According to DFT (LDA), Ba2ZrTiO6 [P4mm] (2 + 2 superlattice) has a conduction-band effective mass of 0.64 m0.

At the hybrid DFT (HSE06) level, B8 aluminum arsenide shows a D(E) averaged from about 0.4 eV below to about 0.4 eV above EF of 0.163 states/eV per atom.

According to DFT (LDA), Ni2FeNb [#123] has a magnetic moment per atom of 0.10 μB/atom.

According to DFT (r2SCAN), ThSi2-type yttrium disilicide [#141] has a calculated VBM–CBM gap of 0.00 eV. When YSi2 (phase not stated) is measured, the band gap is 0 eV (metallic, no gap).

According to mBJ, In2BiYO6 [#164] (SL with (m, n) = (1, 1)) has a conduction-band effective mass of 0.57 m0.

According to r2SCAN+rVV10, PbSnO2 [#31] (SL with (m, n) = (2, 2)) has a conduction-band effective mass of 0.37 m0.

At the SevenNet-0 (machine-learned potential) level, GaHg2CuSe2S2 [#42] (SL with (m, n) = (1, 1)) shows a shear modulus (VRH average) of 14.42 GPa, a Young's modulus E in the Hill approximation of 39.58 GPa, a maximum zone-centre phonon frequency ω_max of the modelled cell of 278.3 cm-1, a VRH Poisson's ratio of 0.372, a polycrystalline P-wave velocity of 3.326 km/s and a shear sound speed (polycrystalline) of 1.501 km/s.

According to DFT-PBEsol, BaCaAg4 [Pmma] (2 + 2 superlattice) has a reflectance (589 nm) of 65.97 %, a refractive index n (λ = 589 nm) of 1.546, an extinction coefficient at 589 nm of 3.419, a refractive index n (λ = 193 nm) of 0.907 and an extinction coefficient at 193 nm of 1.393.

At the revTPSS level, KHSO3 [#2] (remark: doubtful: it includes the strain energy of another functional's geometry) shows an E_f of -1.35 eV/atom.

According to DFT-PBEsol, Cr2Fe4CoRu [P-4m2] (1 + 1 superlattice) (remark: doubtful: the cells may be in different spin or electronic states, so their differences needn't come from the stated change) has a ρ_calc of 9.295 g/cm^3, a mean distance to the closest neighbouring atom of 2.449 Å, a unit-cell edge length a of 3.535 Å, a lattice parameter c of 6.969 Å and an average distance between Co and its 12 nearest neighbours of 2.457 Å.

According to hybrid DFT (HSE06), NaLiPbGeCl6 [R3] has a unit-cell edge length a of 7.085 Å, a lattice parameter c of 19.81 Å, a ρ_calc of 3.022 g/cm^3, a mean distance to the closest neighbouring atom of 2.455 Å and an average distance between Cl and its 4 nearest neighbours of 2.865 Å.

At the hybrid DFT (HSE06) level, VMn2Si [#216] (remark: doubtful) shows a D(E) averaged from about 0.4 eV below to about 0.4 eV above EF of 0.199 states/eV per atom, a spin polarization P close to the Fermi level of -76.68 % and a maximum site-projected spin moment of 3.574 μB.

According to PET-MAD-S 1.6 (machine-learned potential), ZnMgSrBaN [#47] (SL with (m, n) = (1, 1)) has an E_f of -0.40 eV/atom.

According to DFT-PBEsol, AuPtAg4 [#164] (SL with (m, n) = (4, 4)) has an average volume per atom of 16.3 Å3/atom.

At the hybrid DFT (HSE06) level, Er2BiSe [R-3m] shows a D(E) averaged from about 0.4 eV below to about 0.4 eV above EF of 0.388 states/eV per atom, a spin polarization P close to the Fermi level of -11.39 % and a maximum site-projected spin moment of 3.020 μB.

At the hybrid DFT (HSE06) level, a two-dimensional crystal of indium suboxide (2L, θ = 180°, In atop In) shows a calculated VBM–CBM gap of 0.00 eV.